compound & system & method & greatest force pulling the Br back [eV/Å] & rise of the Br at the greatest force [Å] & angle of its flight from the normal (as the Br comes clear) [degrees] & kinetic energy of its lateral motion (as the Br comes clear) [eV] & kinetic energy of the slab (as the Br comes clear) [eV] & largest displacement in the slab (as the Br comes clear) [Å] \\
\hline
initially bare Si(100), with buckled dimers (p(2×2)), then modified (added HBr: 3.4 per nm²) & recoil ejection of Br from the surface, kick along the outward normal to the Br atom, which has 1 Br-Si bond to the surface and is outermost, 1.18 nm² cell at 0 K, one trajectory after a recoil of 5.01 eV & r2SCAN molecular dynamics & 2.30 & 0.75 & 21 & 0.09 & 0.42 & 0.35 \\